First-principles data

[HSE06-D3(BJ)//r2SCAN+rVV10] hydroxylated α-Al2O3(0001) surface (15.3 bridging OH nm⁻²), reaction O-AlMe2* + O3 → O-AlMe(CH2-OOOH)* (oxidant's insertion; following O-H* + AlMe3 → O-AlMe2* + CH4; the grafted Al is bonded to one O and one OH of the surface), 1.37 nm² cell (remark: not checked against measurements): reaction energy at the most stable site found, from separated reactants to product = -2.53 eV
[PBEsol on r2SCAN+rVV10 geometries] r-TiO2 (rutile phase), (101) film strained 50% of the way to the lattice of WO2, space group P1, the ideal rutile cell's axes (remark: not checked against measurements; its symmetry isn't settled): average a-axis dynamical effective charge of titanium = 5.67 e, average Born dynamical charge of Ti along b = 5.90 e, average Born effective charge of Ti along the c axis = 7.55 e, average a-axis dynamical effective charge of oxygen = -2.84 e, average Born dynamical charge of O along b = -2.95 e, average Born effective charge of O along the c axis = -3.78 e